First-principles data

Task: estimate the LAK on r²SCAN geometries result for a Zn atom (bonded to 4 O; 3.24 Å from the defect) at interstitial H (charge +1; as a hydroxyl; nearest metals Ga at 2.3 Å, Ga at 2.7 Å, In at 2.8 Å, Zn at 2.9 Å and In at 3.0 Å) in a-InGaZnO₄ model prepared by cooling at 3 K/ps (remark: such values missed their lab check; a learned potential made the glass; includes a lasting rearrangement of the glass).
Answer: zinc-67 quadrupolar coupling C_Q 37.8 MHz

Q: What does r2SCAN give for a Zn atom (bonded to 4 O at 1.92 to 2.04 Å) in non-crystalline In–Ga–Zn oxide with [In]:[Ga]:[Zn] = 4:2:3 (non-defective cell, melt-quench realization 1) (remark: such values missed their lab check; a learned potential made the glass)?
A: The zinc-67 quadrupolar coupling C_Q is 16.9 MHz and the electric-field-gradient (EFG) asymmetry η is 0.30.

Task: estimate the LAK on r²SCAN geometries result for a Zn atom (bonded to 4 O at 1.99 to 2.05 Å) in non-crystalline In–Ga–Zn oxide with [In]:[Ga]:[Zn] = 5:1:6 (non-defective cell, melt-quench realization 4) (remark: such values missed their lab check; a learned potential made the glass).
Answer: zinc-67 quadrupolar coupling C_Q 16.2 MHz

Task: estimate the LAK on r²SCAN geometries result for a Zn atom (neighbours O at 1.94, 1.95 and 2.08 Å; H at 1.70 Å; nearest metal Zn at 2.75 Å; 1.7 Å from the defect) at interstitial H (charge -1; as H on metal; nearest metals Zn at 1.7 Å, In at 1.8 Å, In at 2.4 Å, In at 3.1 Å and Zn at 3.6 Å) in non-crystalline In–Ga–Zn oxide with [In]:[Ga]:[Zn] = 2:1:2 (remark: such values missed their lab check; a learned potential made the glass; usually not the lowest form at this charge).
Answer: zinc-67 quadrupolar coupling C_Q -21.9 MHz and electric-field-gradient (EFG) asymmetry η 0.64

Task: estimate the HSE06 on r²SCAN geometries result for a Zn atom (bonded to 3 O; 1.90 Å from the defect) at an O vacancy (charge 0; the missing O was bonded to 4 Zn; nearest metals Zn at 1.4 Å, Zn at 1.9 Å, Zn at 1.9 Å, Ga at 3.3 Å and Zn at 3.5 Å) in amorphous ternary oxide containing gallium and zinc in a mole ratio of 1 to 5 (remark: such values missed their lab check; a learned potential made the glass).
Answer: zinc-67 quadrupolar coupling C_Q 27.0 MHz

Task: estimate the r2SCAN result for a Zn atom (neighbours O at 1.85, 1.87 and 1.99 Å; nearest metal Zn at 3.10 Å; 1.89 Å from the defect) at an O vacancy (charge +2; the missing O was bonded to 3 In and 1 Zn; nearest metals Zn at 1.9 Å, In at 2.3 Å, In at 2.4 Å, In at 2.6 Å and In at 3.4 Å) in amorphous In-Ga-Zn oxide (In:Ga:Zn = 3:1:2) (remark: such values missed their lab check; a learned potential made the glass; includes a lasting rearrangement of the glass).
Answer: zinc-67 quadrupolar coupling C_Q 49.1 MHz and electric-field-gradient (EFG) asymmetry η 0.66

Q: What does HSE06 on r²SCAN geometries give for a Zn atom (neighbours O at 1.87, 1.93 and 1.96 Å; nearest metal Zn at 3.13 Å; 2.93 Å from the defect) at interstitial H (charge +1; as a hydroxyl; nearest metals Zn at 2.3 Å, Ga at 2.4 Å, Zn at 2.9 Å, Zn at 3.0 Å and In at 3.0 Å) in non-crystalline In–Ga–Zn oxide with [In]:[Ga]:[Zn] = 2:1:1 (remark: such values missed their lab check; a learned potential made the glass; the structure isn't a minimum in HSE06)?
A: The zinc-67 quadrupolar coupling C_Q is 50.9 MHz and the electric-field-gradient (EFG) asymmetry η is 0.28.

Task: estimate the LAK on r²SCAN geometries result for a Zn atom (bonded to 4 O at 1.91 to 2.18 Å) in amorphous Ga-Zn oxide (Ga:Zn = 1:2) (defect-free, quenched sample 1) (remark: such values missed their lab check; a learned potential made the glass).
Answer: zinc-67 quadrupolar coupling C_Q 25.8 MHz